Computed values

Within PBE0, B on Si's site next to N on O's site in alpha-quartz SiO2 (space group P3221) (remark: B_Si–N_O(+2) has rearranged away from the named sites; the host may rearrange around B_Si–N_O(+2)) is found to have a transition level above valence band (+2/+1) of 0.56 eV.
Within r²SCAN+rVV10 with HSE06 band edges, Se on Mo's site in WMoSe4 (space group P-6m2) (remark: further charges may be stable) is found to have a transition level above valence band (0/-1) of 0.63 eV, a transition level below conduction band (0/-1) of 0.79 eV, a transition level above valence band (-1/-2) of 1.29 eV and a transition level below conduction band (-1/-2) of 0.13 eV.